Calculated properties

When the 11 O atoms (those within 4 Å of the defect) at an O vacancy (charge +2; the missing O was bonded to 3 Ga; nearest metals Ga at 2.0 Å, Ga at 2.5 Å, Ga at 3.1 Å, Ga at 3.5 Å and Ga at 3.5 Å) in amorphous Ga-Zn-O with Ga:Zn = 2:1 is calculated with r²SCAN (remark: not checked against measurements; a learned potential made the glass; without the cell's charged background, about 0.2 eV higher per unit of positive charge), the average initial-state O 1s core-level binding energy shift relative to the same atoms in the defect-free structure is -0.06 eV.
When the 108 O atoms in amorphous In-Ga-O with In:Ga = 1:2 (quenched, defect-free, sample ID 4) is calculated with r²SCAN (remark: not checked against measurements; a learned potential made the glass), the initial-state O 1s core-electron binding energy (CEBE) relative to the mean of all O atoms, averaged across the 29 with bonds to 3 Ga is 0.16 eV, the site-averaged O 1s binding energy shift ΔE_B without final-state effects for the 15 atoms with a first coordination shell of 2 In and 1 Ga, relative to the overall O average is -0.12 eV, the site-averaged O 1s binding energy shift ΔE_B without final-state effects for the 14 atoms with a first coordination shell of 2 In and 2 Ga, relative to the overall O average is 0.12 eV, the site-averaged O 1s binding energy shift ΔE_B without final-state effects for the 7 atoms with a first coordination shell of 3 In and 1 Ga, relative to the overall O average is 0.13 eV, the site-averaged O 1s binding energy shift ΔE_B without final-state effects for the 33 atoms with a first coordination shell of 1 In and 2 Ga, relative to the overall O average is -0.07 eV and the site-averaged O 1s binding energy shift ΔE_B without final-state effects for the 4 atoms with a first coordination shell of 1 In and 3 Ga, relative to the overall O average is -0.12 eV.
When the 12 non-hydroxyl O atoms (those within 4 Å of the defect) at interstitial H (charge +1; as a hydroxyl; nearest metals Ga at 2.5 Å, In at 2.6 Å, In at 2.6 Å, In at 2.8 Å and Zn at 3.2 Å) in amorphous In-Ga-Zn oxide (In:Ga:Zn = 2:3:1) is calculated with r²SCAN (remark: not checked against measurements; a learned potential made the glass; includes a lasting rearrangement of the glass; without the cell's charged background, about 0.2 eV higher per unit of positive charge), the average initial-state O 1s core-level binding energy shift relative to the same atoms in the defect-free structure is 0.06 eV.
When the 12 O atoms (those within 4 Å of the defect) at an O vacancy (charge 0; the missing O was bonded to 3 In and 1 Zn; nearest metals In at 2.0 Å, In at 2.1 Å, Zn at 2.5 Å, In at 2.7 Å and Zn at 2.9 Å) in amorphous In-Ga-Zn oxide (In:Ga:Zn = 3:1:1) is calculated with r²SCAN (remark: not checked against measurements; a learned potential made the glass; it may ionize in a larger cell), the average initial-state O 1s core-level binding energy shift relative to the same atoms in the defect-free structure is 0.00 eV.